In2Se3-tet on SnS2 by r²SCAN+rVV10 with HSE06 band edges (remark: this method failed a lab check: barrier for holes) → E_v(SnS₂) - E_v(In₂Se₃-tet) -1.87 eV
orthorhombic Ag₃Sn(100)/zircon-type GdVO₄(110) interface by r²SCAN+rVV10 (remark: this method failed a lab check: work of separation) → work of separation 0.540 J m-2
trigonal La₂O₃(0001)/monoclinic PbTi₃O₇(001) interface by r²SCAN+rVV10 → work of separation 1.73 J m-2, d_min (film–substrate) 1.85 Å, interfacial dipole energy -0.924 eV
Pm-3m FeCo(110) on Fm-3m Li2O(111) by r²SCAN+rVV10 with HSE06 band edges (remark: this method failed a lab check: a barrier's change between two metals on one substrate) → electron barrier height 4.68 eV, hole barrier height 1.98 eV
P6/mmm VB2(10-11) on Fm-3m Au(110) by r²SCAN+rVV10 → work of separation 2.62 J m-2, d_min (film–substrate) 2.20 Å, CPD -0.288 eV
hexagonal PtSb(101̄0) deposited on rock-salt LiH(100) by r²SCAN+rVV10 with HSE06 band edges (remark: this method failed a lab check: a barrier's change between two metals on one substrate) → electron barrier height 3.07 eV, hole barrier height 0.896 eV
fcc Ag(100)/trirutile MgSb₂O₆(100) interface by r²SCAN+rVV10 (remark: this method failed a lab check: work of separation) → work of separation 1.14 J m-2
PbHg₃CdZn₄Sn₃O₁₆ (P1), (0 0 1) surface plane by r²SCAN (remark: may be polar) → surface energy 0.93 J m-2
fcc Pd(111)/B2 HoRh(111) interface by r²SCAN+rVV10 → work of separation 3.73 J m-2, d_min (film–substrate) 2.65 Å, CPD 1.33 eV
monoclinic YTaO₄(001)/rhombohedral Ga₂O₃(011̄2) interface by r²SCAN+rVV10 → work of separation 2.24 J m-2, d_min (film–substrate) 1.93 Å, interfacial dipole energy -0.0829 eV
cubic K₂Se(111)/orthorhombic Sr₂Ge(010) interface, fit 2 by r²SCAN+rVV10 with HSE06 band edges → E_v(K₂Se) - E_v(Sr₂Ge) -2.87 eV, E_c(K₂Se) - E_c(Sr₂Ge) -0.690 eV
trigonal SnSe₂(0001)/tetragonal LuPO₄(100) interface by r²SCAN+rVV10 with HSE06 band edges → E_v(SnSe₂) - E_v(LuPO₄) 2.47 eV, E_c(SnSe₂) - E_c(LuPO₄) -4.55 eV